First-principles data

Task: estimate the r2SCAN+rVV10 result for niobium dioxide chloride (space group P21/m, monoclinic).
Answer: net magnetization 0.00 μB per atom

Q: What does r2SCAN+rVV10 give for Pa3Ir3Sb4 (space group I-43d, cubic)?
A: The G-modulus is 70 GPa and the Young's modulus E is 182 GPa.

Q: What does r2SCAN+rVV10 give for (H3O)Sr(HSO4)(SO4) (space group P-1, triclinic)?
A: The heat of formation is -1.67 eV atom⁻¹.

Q: What does HSE06+D3 give for PbBeF4 (space group P21)?
A: The calculated minimum direct energy gap is 7.02 eV, the volumetric mass density is 6.18 g/cm3 and the formation energy with respect to competing phases is 30 meV per atom.

Task: estimate the r2SCAN result for Ca2PtGe3 (space group P6/mmm, hexagonal).
Answer: net magnetization 0.00 μB per atom

Q: What does r2SCAN+U give for LiPdCrF6 (space group P42nm, tetragonal)?
A: The heat of formation is -2.55 eV atom⁻¹.

Task: estimate the r2SCAN result for YRhB (space group P-6m2, hexagonal).
Answer: volumetric mass density 6.87 g/cm3, cohesive energy per atom 5.89 eV atom⁻¹ and electronic density of states at the Fermi level N(EF) 0.79 per eV per atom

Task: estimate the DD-r2SCANH with spin-orbit coupling result for Lu2CuSe3Cl (space group P3m1, trigonal).
Answer: calculated band gap 1.49 eV

Task: estimate the PBEsol+U+V (U and V by linear response) result for CaFe2F6 (space group P-31m, trigonal).
Answer: largest magnetic moment on any atom calculated with PBEsol+U+V 3.43 μ_B

Task: estimate the PBEsol result for NbFe4Al5 (space group Amm2, orthorhombic).
Answer: heat of formation -0.32 eV atom⁻¹

Q: What does r2SCAN give for LaMg2ScO5 (space group Cmcm)?
A: The mean atomic volume is 11.7 Å^3/atom.

Task: estimate the r2SCAN result for NbBeC (space group P-6m2, hexagonal).
Answer: net magnetization 0.00 μB per atom

Task: estimate the r2SCAN result for NaB3C (space group P4/mbm, tetragonal).
Answer: G-modulus 113 GPa and Young's modulus E 275 GPa

Q: What does PBEsol+DMFT at 600 K with a fixed double counting give for Ni4PdPt (space group C2/m) (double counting: fixed, kelvin: 600)?
A: The smaller of the magnetic-ion shares of the valence and conduction band edge states in DMFT, taken as 0 when no gap exists or a wide band sets it is 0.0 %.

Q: What does r2SCAN give for In6TeO12 (space group R-3, rhombohedral)?
A: The G-modulus is 66 GPa and the Young's modulus E is 175 GPa.

Task: estimate the HSEsol result for Ba2HfTiSe6 (space group P3m1, trigonal).
Answer: calculated band gap 0.00 eV

Q: What does PBE give for MnPtAs (space group P4/nmm, tetragonal)?
A: The mean atomic volume is 16.5 Å^3/atom.

Task: estimate the PBE result for Ta2CrCo3Sb3 (space group Imm2, orthorhombic).
Answer: net magnetization 0.44 μB per atom

Q: What does r2SCAN give for Mn2FeGeO7(OH) (space group Pm, monoclinic)?
A: The G-modulus is 129 GPa and the Young's modulus E is 322 GPa.

Q: What does PBE give for Ti5Ga3 (space group I4/mcm) (compare: elements)?
A: The Eg (PBE) is 0.00 eV.

Q: What does r2SCAN+rVV10 give for LiSrAgTe2 (space group P3m1)?
A: The net magnetization is 0.00 μB per atom.

Task: estimate the r2SCAN+U result for Fe3GeO6 (space group Cc, monoclinic).
Answer: net magnetization 0.90 μB per atom

Task: estimate the PBE result for CsNaLa3F11 (space group P1, triclinic).
Answer: heat of formation -3.74 eV atom⁻¹

Task: estimate the r2SCAN+rVV10 result for FeTe (space group C2/m).
Answer: calculated band gap 0.00 eV